Calculated properties

| Crystal | Case | Theory | Remark | Phonon frequency at 50% cumulative lattice thermal conductivity [THz] | Λph at 50% cumulative κph [nm] |
|---|---|---|---|---|---|
| c-Si | substitutional Tl impurity (TlSi), charge -1, no free-carrier scattering, 1e20 defects/cm³, 300 K, relaxation-time approximation | PBEsol (partly with r²SCAN force constants) + T-matrix and Boltzmann transport | the same calculation in r2SCAN missed its lab check on dopants that give free carriers | 3.2 | 95 |